Computed values

formula & space group & system & functional & remark & result \\
\hline
Cd3Zn2S5 & Imm2 & - & HSE06 & - & computed smallest direct gap 2.408 eV \\
Ru$_2$Ni$_3$CuAl$_6$ & P4mm & neutral copper on the aluminum site (Cu$_{Al}$) (site 1 of 6), supercell size: 48 atoms & r²SCAN & - & D(E) averaged from about 0.4 eV below to about 0.4 eV above E$_F$ 0.437 states/eV per atom \\
Hf$_3$GeCN & P-3m1 & aluminum replacing germanium (Al$_{Ge}$), 1 in every 6 substituted & PBEsol & - & energy of substitution 0.4 eV \\
Cd3ZnSeTe3 & Pmm2 & Bi substituting for Te (next to 3 Cd and 1 Zn), 1 in 12 & r2SCAN+D3(BJ) & - & net spin magnetization integrated over the cell 1 μB; maximum spin magnetic moment on a single atom 0.199 μB \\
SrTlO$_2$Br(0 1 0) surface & P2$_1$/m & slab thickness = 6.5 Å & r²SCAN & - & computed smallest direct gap 2.472 eV \\
Th4N2Bi2SO & C222 & - & LAK & - & enthalpy of formation -1.9 eV/atom \\
MoPt2-type WPt$_2$(0 1 0) surface & - & slab thickness = 9.9 Å & LDA & - & D(E) averaged from about 0.2 eV below to about 0.2 eV above E$_F$ 0.850 states/eV per atom \\
In$_3$Ga$_4$P$_3$As$_4$ & Cm & selenium replacing phosphorus (Se$_{P}$) (site 2 of 3), 1 in every 9 substituted & HSE06 & doubtful & energy of substitution 0.5 eV \\
Y$_2$Ni$_4$GeAs$_3$ & P-4m2 & - & HSE06 & - & D(E) averaged from about 0.4 eV below to about 0.4 eV above E$_F$ 0.351 states/eV per atom \\
Ag$_4$InBi & F-43m & magnesium replacing indium (Mg$_{In}$), 1 in every 4 substituted & optB88-vdW & doubtful: it includes the strain energy of another functional's geometry & energy of substitution -0.4 eV \\
La$_2$PtCuGe$_4$(0 1 0) surface & Amm2 & slab thickness = 10.9 Å & r²SCAN & - & γ$_{surf}$ 1.2 J m-2 \\
NaSrTa$_2$O$_6$ & Cmmm & neutral tantalum monovacancy (V$_{Ta}$), 30-atom simulation cell, with respect to the elemental phases & r²SCAN & - & formation enthalpy 9.3 eV \\
Al2SiSe & I-42d & - & BLYP & doubtful: it includes the strain energy of another functional's geometry & enthalpy of formation -0.5 eV/atom \\
Na$_2$AgAuTe$_2$(11-20) surface & P-6m2 & slab thickness = 9.3 Å & HSE06 & - & computed bandgap energy 2.8 eV \\
Sc2CoAs & Amm2 & - & LDA & - & D(E) averaged from about 0.2 eV below to about 0.2 eV above E$_F$ 0.734 states/eV per atom; average v$_F$ 2.037 10⁵ m/s \\
VSnO$_4$(1 1 0) surface & I4$_1$md & slab thickness = 9.2 Å & r²SCAN & - & D(E) averaged from about 0.2 eV below to about 0.2 eV above E$_F$ 0.171 states/eV per atom; degree of spin polarisation around E$_F$ 99.11 %; maximum spin magnetic moment on a single atom 1.168 μB \\
Cu$_4$Zn$_2$SiGeSe$_8$ & Amm2 & - & MVS & - & E$_{onset}$ (α = 10 μm⁻¹) 2.161 eV; power reflection coefficient at 589 nm 24.99 %; refractive index at a wavelength of 589 nm 2.919; Im(ñ) at 589 nm 0.454; refractive index at a wavelength of 193 nm 2.341; Im(ñ) at 193 nm 1.599 \\
M-type lutetium tantalate & - & lead replacing lutetium (Pb$_{Lu}$), 1 in every 4 substituted & r²SCAN & - & cell length a 6.968 Å; b-axis length 10.97 Å; length of lattice vector c 5.053 Å; mean distance between the dopant and its 8 nearest neighbours 2.420 Å; change in cell volume per atom 2.438 % \\
Ti$_4$W(0 1 0) surface & P2$_1$/m & slab thickness = 6.9 Å & HSE06 & - & D(E) averaged from about 0.2 eV below to about 0.2 eV above E$_F$ 0.863 states/eV per atom \\
GeSi2C3 & Cm & B substituting for Si (3-fold site), 1 in 12 & r²SCAN & - & cell length a 10.40 Å; b-axis length 3.100 Å; length of lattice vector c 4.556 Å; mean distance between the dopant and its 3 nearest neighbours 1.771 Å; change in cell volume per atom -2.321 % \\
Ca$_3$Ir$_2$Si$_4$ & C2/m & neutral iridium self-interstitial (Ir$_{i}$), supercell size: 27 atoms & r2SCAN+SOC & - & D(E) averaged from about 0.4 eV below to about 0.4 eV above E$_F$ 0.349 states/eV per atom \\
CoNi2Sn4 & C2/m & (110) surface, 11.3 Å film & PBEsol & - & D(E) averaged from about 0.2 eV below to about 0.2 eV above E$_F$ 0.667 states/eV per atom \\
Pd$_8$Si$_2$P & P-1 & neutral silicon monovacancy (V$_{Si}$), supercell size: 33 atoms & r²SCAN & - & average outward relaxation of the first-neighbor shell around the defect 0.001 Å; largest host-atom relaxation distance 0.234 Å \\
MgHf$_3$Pd$_4$ & P4/mmm & - & MGGAC & - & D(E) averaged from about 0.4 eV below to about 0.4 eV above E$_F$ 0.803 states/eV per atom \\
MnFeAl$_2$(1 1 0) surface & Fm-3m & slab thickness = 8.2 Å & WC & - & net magnetic moment μ 0.9 Bohr magnetons per atom \\
Y3C2 & R-3m & (11-20) surface, 3.6 Å film & PBEsol & - & D(E) averaged from about 0.2 eV below to about 0.2 eV above E$_F$ 0.622 states/eV per atom \\
AuPd2InSn2 & P-3m1 & (10-10) surface, 15.9 Å film & r2SCAN+SOC & - & D(E) averaged from about 0.2 eV below to about 0.2 eV above E$_F$ 0.449 states/eV per atom \\
manganese distannide & I4/mcm & calcium replacing manganese (Ca$_{Mn}$), dopant: Ca, 12.5% & PBEsol & - & D(E) averaged from about 0.4 eV below to about 0.4 eV above E$_F$ 0.623 states/eV per atom; degree of spin polarisation around E$_F$ -17.38 %; net spin magnetization integrated over the cell 15.13 μB; maximum spin magnetic moment on a single atom 3.011 μB \\
Sr$_2$MgRh$_4$As$_3$ & C222 & aluminum replacing arsenic (Al$_{As}$) (4-fold site), 1 in every 9 substituted & PBEsol & - & energy of substitution 0.4 eV \\
Y$_2$Sc$_3$InN$_6$ & P2/m & - & HSE06 & - & computed widest band gap in the vicinity of the Fermi level 1.578 eV; computed gap between the highest occupied and lowest unoccupied levels 1.578 eV \\
CaMg$_5$Se$_6$(0 1 0) surface & C2/m & slab thickness = 11.7 Å & N12 & - & computed bandgap energy 1.0 eV \\
Nb$_3$CN$_2$ & P2$_1$ & - & PBEsol & doubtful: it relaxed to a cell whose proportions differ from the given one's by over 8% & compression modulus 331 GPa \\